Calculated properties

DFT-PBEsol run on Mn4P2O9 (Pnma) finished: transverse sound velocity v_t of the polycrystalline aggregate = 2.888 km/s, elastic Debye temperature θ_D = 413.7 K
DFT-PBEsol run on Cd4SeSPo2 (Aem2) finished: transverse sound velocity v_t of the polycrystalline aggregate = 1.423 km/s, elastic Debye temperature θ_D = 151.4 K
DFT (r2SCAN) run on lanthanum yttrium indium selenide La2YIn3Se6 (C2/m) finished: transverse sound velocity v_t of the polycrystalline aggregate = 1.938 km/s, elastic Debye temperature θ_D = 205.0 K
PET-OMAD-S (machine-learned potential) run on Ca2MgTl4Al2 intermetallic (P-1), ordering with P-1 symmetry, 67% of pairs unlike finished: transverse sound velocity v_t of the polycrystalline aggregate = 1.477 km/s, elastic Debye temperature θ_D = 169.4 K
PET-OMat-S (machine-learned potential) run on V6NiP (P-3) finished: transverse sound velocity v_t of the polycrystalline aggregate = 3.825 km/s, elastic Debye temperature θ_D = 545.9 K
PET-OMAD-S (machine-learned potential) run on Lu2AsTe (P3m1) finished: transverse sound velocity v_t of the polycrystalline aggregate = 1.560 km/s, elastic Debye temperature θ_D = 178.3 K
DFT-PBEsol run on InFeRh4Al2 intermetallic (P4/mmm) (remark: not the ground state) finished: transverse sound velocity v_t of the polycrystalline aggregate = 2.924 km/s, elastic Debye temperature θ_D = 405.4 K
DFT (r2SCAN) run on GdPdSn intermetallic (P-62m) finished: transverse sound velocity v_t of the polycrystalline aggregate = 2.234 km/s, elastic Debye temperature θ_D = 264.6 K